DFT results

compound; symmetry; functional; remark; net magnetic moment μ [μ_B/atom]
CdAl4P4S; I-4; DFT (r2SCAN); -; 0.00
Cs4HgGa12Sb6P4; R3; DFT (r2SCAN); -; 0.00
InSnTaO6; P4_2nm; DFT (r2SCAN); -; 0.00
HfZr2TiHg4; P4/mmm; DFT (PBEsol); -; 0.00
Zr3Nb2Zn; P4mm; DFT (r2SCAN); -; 0.00
YTc3Si; P4/nmm; r²SCAN+rVV10; -; 0.00
CaV2O6; I4mm; hybrid DFT (HSE06); -; 0.00
Nb4VBe2Si; I4/mcm; DFT (r2SCAN); the magnetic order is undecided; 0.07
Co2Be6B; P-62m; DFT (r2SCAN); the magnetic order is undecided; 0.00
BaInO; Pmma; DFT (r2SCAN); -; 0.00
CsRbLuGaO4; I-4; r²SCANh; -; 0.00
ScInSe2; R-3m; r²SCAN+rVV10; -; 0.00
La2SnO2S2; R-3m; DFT (r2SCAN); -; 0.00
CaCo2O4; P2_1/m; r²SCAN+rVV10; -; 0.00
Ba2CuWO6; C2/m; r²SCAN+U; -; 0.00
LaMoO3; R-3; r²SCAN+U; -; 0.00